Relaxed structures from a DFT study of interstitial Zn at the Al core of the 90° Shockley partial in AlAs (F-43m)

They can include metastable forms and reference structures, such as a clean host or a free molecule. Learned potentials proposed many of the starting structures, and made any amorphous part.

The defect in the dipole's cell (Al288As288Zn, charge +1, net moment 1 μB), relaxed in r2SCAN:
577
Lattice="19.6482 -19.728 0.0167 22.0094 19.728 -0.0284 0 0 16.0645" pbc="T T T"
Al 22.727 -16.019 0.014
As 15.678 -13.553 0.013
As 22.63 -13.559 0.008
Al 18.004 -12.73 0.012
As 10.991 -10.265 0.028
As 17.977 -10.266 0.01
Al 20.301 -9.447 0.008
As 20.342 -6.985 0.009
As 27.229 -7.005 0.004
Al 22.662 -6.16 0.005
Al 29.538 -6.22 0.025
Al 8.609 -6.133 0.024
Al 15.721 -6.148 0.004
As 29.604 -3.752 0.02
As 36.274 -3.799 -0.006
As 8.518 -3.674 0.028
As 15.858 -3.69 0.001
As 22.798 -3.697 0.003
Al 3.807 -2.864 0.013
Al 18.221 -2.869 0.005
As 18.606 -0.428 0.007
Al 1.097 0.42 0.009
As 35.471 2.834 0.012
As 21.208 2.878 0
Al 23.536 3.717 -0.003
Al 37.795 3.712 -0.013
Al 16.698 3.761 0.002
As 30.654 6.119 0.042
As 16.758 6.2 0.01
As 23.641 6.175 0.002
Al 19.055 7.005 0.003
Al 25.97 6.991 0.008
Al 32.99 6.974 0.008
As 12.155 9.42 -0.009
As 19.068 9.455 0.009
As 26.001 9.455 0.003
Al 14.457 10.215 0.031
Al 21.368 10.284 -0.001
Al 28.327 10.279 0.014
As 21.322 12.744 -0.006
As 28.297 12.746 -0.003
Al 16.718 13.481 0
Al 23.628 13.568 -0.009
As 23.507 16.028 -0.023
Al 18.879 16.829 -0.021
As 3.44 -0.414 0.064
Al 7.931 0.419 0.057
Al 30.638 3.637 0.102
As 14.428 12.661 0.076
Al 31.919 -3.022 0.233
Al 13.994 0.617 0.256
As 32.473 -0.613 0.745
Al 11.659 0.606 1.349
As 34.773 -0.618 1.752
As 12.26 -3.574 1.864
As 28.855 -0.475 1.945
Al 24.386 0.429 1.938
As 10.973 2.927 1.918
As 16.974 -16.841 2.013
Al 19.287 -16.011 2.017
As 19.172 -13.554 2.016
As 26.065 -13.525 1.994
Al 14.477 -12.756 2.022
Al 21.483 -12.733 2.015
As 14.476 -10.274 2.018
As 21.451 -10.275 2.013
As 28.338 -10.282 1.998
Al 30.652 -9.528 2.012
Al 9.829 -9.4 2.039
Al 16.813 -9.445 2.019
Al 23.758 -9.448 2.013
As 30.642 -7.094 2.018
As 16.858 -6.975 2.024
As 23.79 -6.992 2.011
As 9.842 -6.906 2.029
Al 19.197 -6.159 2.018
Al 26.1 -6.188 2.009
Al 12.192 -6.061 1.958
As 5.026 -3.669 2.027
As 19.337 -3.696 2.023
As 26.199 -3.725 2.003
Al 35.147 -3.05 2.019
Al 21.678 -2.86 2.007
Al 28.504 -2.935 2.019
Al 14.707 -2.816 1.989
As 22.038 -0.41 1.992
Al 17.557 0.413 2.036
Al 39.315 0.435 1.967
As 4.223 2.872 2
As 17.775 2.872 2.009
As 24.703 2.879 1.995
Al 34.196 3.59 2.023
Al 20.079 3.708 2.011
Al 27.067 3.684 2.005
Al 6.484 3.758 1.973
Al 13.238 3.798 1.973
As 34.149 6.086 2.006
As 13.298 6.231 2.007
As 20.182 6.166 2.012
As 27.145 6.153 2.012
Al 8.715 7.007 1.959
Al 15.607 6.988 2.017
Al 22.491 7.002 2.011
As 15.612 9.43 2.034
As 22.523 9.463 2.009
As 29.516 9.451 2.024
Al 17.908 10.252 2.018
Al 24.839 10.291 2.01
As 17.865 12.706 2.018
As 24.808 12.756 2.002
Al 20.154 13.547 2.004
Al 27.129 13.593 2.007
As 20.033 16.007 1.988
Al 22.319 16.85 1.984
As 21.985 19.306 1.979
Al 32.932 -6.312 2.126
Al 7.352 -2.797 2.067
As 15.28 -0.421 2.068
Al 4.639 0.427 2.052
Al 29.489 6.965 2.053
As 7.023 -0.346 2.184
As 31.767 2.784 2.157
As 32.889 -3.874 2.268
Al 31.082 0.413 2.481
As 11.792 -0.386 3.673
Al 11.198 -2.759 3.932
As 38.105 -0.424 3.913
Al 27.71 0.417 3.901
Al 35.73 0.419 3.886
Al 9.868 3.782 3.95
As 20.438 -16.849 4.023
Al 22.737 -16.02 4.026
As 15.675 -13.562 4.024
As 22.627 -13.565 4.022
Al 18.002 -12.736 4.022
Al 24.925 -12.74 4.016
As 10.992 -10.272 4.039
As 17.98 -10.274 4.022
As 24.885 -10.291 4.018
Al 20.302 -9.452 4.02
Al 27.189 -9.499 4.01
Al 13.316 -9.397 4.018
As 27.186 -7.059 4.017
As 20.345 -6.992 4.02
As 13.337 -6.905 3.999
Al 29.5 -6.343 4.026
Al 22.662 -6.163 4.017
Al 15.699 -6.122 4.029
Al 8.682 -6.01 4.039
As 29.492 -3.922 4.01
As 36.279 -3.775 4.05
As 15.806 -3.654 4.038
As 22.792 -3.704 4.013
As 8.712 -3.492 4.043
Al 3.785 -2.873 4.024
Al 18.192 -2.851 4.026
Al 25.11 -2.879 4.008
As 3.435 -0.42 4.009
As 25.411 -0.423 3.979
Al 1.113 0.426 3.993
Al 14.092 0.397 4.034
Al 20.933 0.424 4.029
As 28.219 2.841 4.035
As 14.329 2.866 3.964
As 21.217 2.877 4.014
As 35.449 2.861 4.01
As 7.567 3.009 4.002
Al 16.629 3.69 4.008
Al 23.546 3.713 4.006
Al 37.791 3.705 3.986
As 16.725 6.147 4.022
As 9.86 6.225 3.961
As 23.653 6.177 4.013
Al 12.157 7.014 4.01
Al 19.029 6.973 4.018
Al 25.982 7.003 4.016
Al 32.992 6.964 4.021
As 12.149 9.449 4.019
As 19.054 9.429 4.02
As 26.024 9.476 4.014
Al 14.464 10.205 4.049
Al 21.355 10.269 4.017
Al 28.354 10.321 4.023
As 21.313 12.729 4.011
As 28.359 12.809 4.01
Al 16.719 13.496 4.034
Al 23.618 13.558 4.007
As 23.492 16.016 3.994
Al 18.875 16.85 3.986
As 18.591 -0.41 4.08
As 30.65 6.113 4.084
As 14.446 12.64 4.093
Al 30.625 3.631 4.152
Al 31.702 -3.047 4.271
Al 8.037 0.609 4.282
As 31.191 -0.627 4.805
Al 10.368 0.608 5.384
As 28.881 -0.621 5.782
As 34.804 -0.482 5.928
Al 39.283 0.423 5.93
As 10.985 2.934 5.939
As 16.95 -16.85 6.024
Al 19.269 -16.02 6.027
As 19.161 -13.561 6.032
As 26.062 -13.523 6.039
Al 14.512 -12.718 6.032
Al 21.474 -12.738 6.028
As 21.442 -10.28 6.03
As 28.339 -10.282 6.02
As 14.492 -10.247 6.021
Al 23.75 -9.46 6.024
Al 30.647 -9.506 6.045
Al 9.83 -9.402 6.045
Al 16.827 -9.437 6.029
As 16.87 -6.974 6.024
As 23.775 -7.006 6.028
As 9.841 -6.908 6.043
Al 19.206 -6.159 6.027
Al 26.085 -6.217 6.027
Al 12.188 -6.056 6.027
As 26.16 -3.765 6.024
As 4.998 -3.703 6.025
As 19.346 -3.702 6.021
As 12.245 -3.563 6.03
Al 28.468 -3.041 6.007
Al 21.685 -2.865 6.022
Al 35.122 -2.947 6.039
Al 7.311 -2.819 6.028
As 22.052 -0.418 6.026
Al 24.367 0.442 6.005
As 4.212 2.88 6.025
As 17.752 2.868 6.02
As 24.687 2.89 6.021
Al 13.272 3.729 5.977
Al 20.069 3.697 6.017
Al 27.038 3.708 6.02
Al 6.483 3.76 6.028
As 13.293 6.178 6.004
As 20.176 6.158 6.024
As 27.136 6.171 6.03
As 34.197 6.165 6.028
Al 8.717 7.002 5.981
Al 15.597 6.971 6.031
Al 22.489 6.991 6.02
As 22.519 9.452 6.022
As 29.511 9.467 6.038
Al 17.908 10.236 6.029
Al 24.835 10.277 6.021
As 17.873 12.686 6.03
As 24.797 12.739 6.014
Al 20.154 13.551 6.016
Al 27.116 13.568 6.011
As 20.031 16.014 5.998
Al 22.318 16.856 5.998
As 21.982 19.313 5.959
As 30.64 -7.068 6.055
Al 32.941 -6.303 6.112
Al 14.666 -2.799 6.065
As 6.729 -0.419 6.096
Al 4.457 0.421 6.054
Al 17.396 0.422 6.07
Al 34.274 3.7 6.053
Al 29.477 6.988 6.068
As 15.609 9.417 6.054
As 32.907 -3.862 6.199
As 15.006 -0.353 6.175
As 31.944 2.835 6.176
Al 32.593 0.456 6.491
As 10.206 -0.398 7.734
Al 27.949 0.421 7.917
Al 35.957 0.399 7.889
As 20.42 -16.85 8.038
Al 22.714 -16.009 8.034
As 15.677 -13.554 8.044
As 22.625 -13.552 8.037
Al 18.004 -12.73 8.043
Al 24.918 -12.702 8.033
As 17.977 -10.266 8.041
As 24.897 -10.253 8.035
Al 27.208 -9.459 8.026
Al 13.325 -9.425 8.034
Al 20.301 -9.447 8.039
As 20.342 -6.985 8.04
As 27.229 -7.005 8.036
As 13.368 -6.949 8.011
Al 22.662 -6.16 8.037
Al 15.72 -6.147 8.035
As 36.273 -3.799 8.027
As 8.514 -3.671 8.049
As 15.86 -3.689 8.027
As 22.798 -3.696 8.034
Al 3.801 -2.869 8.042
Al 18.223 -2.868 8.033
Al 25.12 -2.865 8.026
Al 10.832 -2.791 7.953
As 18.603 -0.426 8.02
As 25.568 -0.418 7.955
As 38.259 -0.434 7.974
Al 1.061 0.419 8.03
Al 20.92 0.427 8.013
As 35.471 2.833 8.043
As 7.626 2.885 8.012
As 21.207 2.879 8.028
As 28.248 2.862 8.007
As 14.411 3.019 8.015
Al 23.535 3.717 8.027
Al 37.794 3.712 8.018
Al 9.886 3.763 7.95
Al 16.702 3.761 8.033
As 9.857 6.204 7.986
As 16.758 6.2 8.041
As 23.641 6.175 8.033
Al 12.162 6.984 8.01
Al 19.056 7.004 8.035
Al 25.969 6.991 8.04
Al 32.99 6.975 8.039
As 12.154 9.421 8.023
As 19.067 9.454 8.041
As 26.001 9.455 8.035
Al 21.367 10.282 8.031
Al 28.327 10.28 8.047
As 21.319 12.741 8.026
As 28.296 12.746 8.029
Al 16.718 13.481 8.032
Al 23.625 13.565 8.022
As 23.502 16.024 8.009
Al 18.878 16.829 8.01
As 10.99 -10.263 8.057
Al 29.538 -6.22 8.057
Al 8.607 -6.13 8.052
As 29.604 -3.752 8.053
As 3.387 -0.425 8.07
Al 7.892 0.418 8.052
Al 30.638 3.637 8.134
As 30.654 6.119 8.073
Al 14.457 10.215 8.062
As 14.428 12.661 8.108
Al 31.92 -3.022 8.265
Al 14.045 0.617 8.273
As 32.475 -0.613 8.778
Al 11.722 0.628 9.384
As 34.775 -0.618 9.784
As 12.274 -3.578 9.888
As 16.97 -16.841 10.046
Al 19.281 -16.01 10.049
As 19.169 -13.554 10.049
As 26.062 -13.53 10.027
Al 21.479 -12.73 10.046
As 14.476 -10.275 10.048
As 21.45 -10.273 10.045
As 28.336 -10.28 10.03
Al 30.651 -9.528 10.043
Al 23.757 -9.448 10.044
As 23.79 -6.991 10.043
Al 19.198 -6.159 10.049
Al 26.099 -6.187 10.04
Al 12.194 -6.068 9.99
As 26.199 -3.724 10.035
Al 21.679 -2.859 10.038
Al 14.723 -2.824 10.023
As 28.854 -0.475 9.977
As 22.035 -0.409 10.02
Al 24.385 0.43 9.968
Al 39.31 0.434 10.002
As 4.202 2.897 10.028
As 10.983 2.929 9.957
As 17.784 2.877 10.041
As 24.703 2.879 10.026
Al 20.088 3.711 10.041
Al 27.067 3.684 10.037
Al 6.475 3.752 9.989
Al 13.25 3.809 10
As 34.149 6.086 10.037
As 13.3 6.238 10.038
As 20.186 6.169 10.044
As 27.145 6.153 10.043
Al 8.71 7.01 9.987
Al 15.612 6.992 10.048
Al 22.494 7.003 10.042
As 22.524 9.465 10.041
Al 17.909 10.254 10.049
Al 24.84 10.291 10.042
As 24.807 12.757 10.034
Al 20.154 13.547 10.036
Al 27.126 13.594 10.036
As 20.031 16.006 10.02
Al 22.316 16.85 10.015
As 21.978 19.305 10.016
Al 14.478 -12.757 10.054
Al 9.829 -9.401 10.069
Al 16.814 -9.446 10.051
As 30.642 -7.094 10.05
As 16.859 -6.976 10.055
As 9.841 -6.906 10.059
As 5.029 -3.666 10.058
As 19.338 -3.695 10.052
Al 35.147 -3.05 10.052
Al 28.504 -2.935 10.051
Al 7.363 -2.797 10.088
As 15.318 -0.426 10.088
Al 17.591 0.417 10.062
Al 4.522 0.454 10.054
Al 34.196 3.59 10.055
Al 29.489 6.964 10.085
As 15.613 9.433 10.066
As 29.516 9.45 10.056
As 17.865 12.707 10.05
Al 32.932 -6.312 10.158
As 6.911 -0.343 10.173
As 31.767 2.784 10.189
As 32.889 -3.875 10.301
Al 31.082 0.413 10.513
Zn 9.611 -0.621 10.896
As 11.975 -0.41 11.787
Al 27.708 0.417 11.933
Al 35.732 0.419 11.921
Al 24.922 -12.739 12.048
As 24.884 -10.29 12.05
Al 27.187 -9.497 12.042
Al 13.318 -9.402 12.05
As 27.185 -7.057 12.049
As 13.341 -6.91 12.03
Al 22.662 -6.162 12.049
As 29.492 -3.922 12.043
As 22.792 -3.703 12.045
Al 25.109 -2.879 12.04
Al 11.214 -2.807 11.959
As 25.409 -0.423 12.011
As 38.108 -0.424 11.952
Al 1.103 0.425 12.035
As 14.357 2.913 12
As 21.221 2.878 12.047
As 35.449 2.861 12.043
As 7.574 3.036 12.035
Al 16.662 3.713 12.045
Al 23.548 3.713 12.038
Al 37.791 3.704 12.02
Al 9.879 3.801 11.974
As 9.858 6.236 11.991
As 23.653 6.176 12.045
Al 12.159 7.017 12.043
Al 25.981 7.001 12.049
As 26.021 9.473 12.047
Al 21.359 10.273 12.049
As 21.314 12.732 12.043
As 28.348 12.8 12.04
Al 23.619 13.56 12.039
As 23.492 16.018 12.025
Al 18.875 16.85 12.019
As 20.431 -16.849 12.057
Al 22.725 -16.009 12.063
As 15.675 -13.562 12.057
As 22.623 -13.558 12.056
Al 18.002 -12.736 12.056
As 10.993 -10.274 12.07
As 17.98 -10.274 12.055
Al 20.302 -9.453 12.053
As 20.345 -6.992 12.052
Al 29.5 -6.343 12.058
Al 15.703 -6.126 12.061
Al 8.674 -6.045 12.078
As 36.28 -3.775 12.083
As 15.815 -3.657 12.072
As 8.705 -3.512 12.085
Al 3.785 -2.873 12.053
Al 18.201 -2.851 12.059
As 3.424 -0.42 12.054
As 18.601 -0.41 12.115
Al 20.941 0.425 12.062
Al 14.268 0.466 12.086
As 28.218 2.841 12.067
As 30.65 6.112 12.116
As 16.735 6.164 12.056
Al 19.039 6.982 12.051
Al 32.992 6.963 12.053
As 19.058 9.436 12.053
As 12.15 9.451 12.052
Al 14.465 10.206 12.082
Al 28.35 10.313 12.055
As 14.446 12.641 12.125
Al 16.719 13.496 12.067
Al 30.624 3.63 12.185
Al 31.702 -3.047 12.303
Al 7.915 0.643 12.304
As 31.19 -0.627 12.837
Al 10.433 0.585 13.427
As 28.88 -0.621 13.814
Al 28.467 -3.041 14.04
As 34.803 -0.482 13.961
Al 24.367 0.441 14.039
Al 39.29 0.423 13.97
As 10.969 2.93 13.957
Al 13.274 3.723 14.023
As 13.288 6.174 14.037
Al 8.715 7.008 14.016
As 24.798 12.742 14.046
Al 20.155 13.552 14.049
Al 27.117 13.57 14.045
As 20.033 16.015 14.03
Al 22.321 16.857 14.032
As 21.992 19.315 14.009
As 16.952 -16.85 14.059
Al 19.271 -16.021 14.065
As 19.161 -13.562 14.067
As 26.061 -13.519 14.07
Al 14.512 -12.719 14.066
Al 21.474 -12.738 14.067
As 21.442 -10.28 14.064
As 28.338 -10.278 14.052
As 14.492 -10.249 14.054
Al 23.749 -9.459 14.057
Al 30.648 -9.505 14.078
Al 9.831 -9.409 14.08
Al 16.827 -9.438 14.062
As 30.64 -7.067 14.087
As 16.871 -6.975 14.057
As 23.775 -7.005 14.06
As 9.845 -6.916 14.08
Al 32.941 -6.303 14.145
Al 19.207 -6.16 14.06
Al 26.085 -6.217 14.059
Al 12.194 -6.071 14.06
As 26.159 -3.764 14.057
As 5 -3.699 14.056
As 19.348 -3.701 14.057
As 12.259 -3.578 14.064
Al 21.686 -2.864 14.056
Al 35.122 -2.947 14.072
Al 7.317 -2.832 14.076
Al 14.68 -2.798 14.097
As 22.051 -0.417 14.063
Al 4.468 0.426 14.088
Al 17.423 0.422 14.117
As 4.212 2.884 14.053
As 17.761 2.87 14.058
As 24.687 2.889 14.055
Al 20.077 3.7 14.053
Al 27.038 3.707 14.053
Al 34.274 3.7 14.086
Al 6.479 3.766 14.076
As 20.18 6.161 14.058
As 27.136 6.17 14.063
As 34.196 6.164 14.06
Al 15.595 6.97 14.067
Al 22.491 6.993 14.053
Al 29.477 6.986 14.1
As 15.607 9.416 14.087
As 22.52 9.454 14.055
As 29.511 9.465 14.07
Al 17.908 10.236 14.063
Al 24.837 10.278 14.054
As 17.874 12.687 14.063
As 32.907 -3.862 14.232
As 6.753 -0.419 14.157
As 15.039 -0.352 14.24
As 31.944 2.835 14.208
Al 32.592 0.456 14.523
As 10.209 -0.416 15.703
Al 27.949 0.421 15.95
Al 35.956 0.399 15.922
As 13.37 -6.953 16.048
Al 10.839 -2.801 15.973
As 25.569 -0.419 15.988
As 38.258 -0.435 16.008
As 7.624 2.885 16.049
As 28.248 2.861 16.04
Al 9.88 3.766 15.989
As 9.856 6.206 16.014
Al 12.162 6.983 16.047
As 20.43 -16.852 16.072
Al 24.919 -12.699 16.068
As 24.897 -10.252 16.066
Al 27.208 -9.459 16.06
Al 13.326 -9.427 16.068
Al 25.12 -2.865 16.059
Al 20.921 0.427 16.053
As 14.41 3.014 16.053
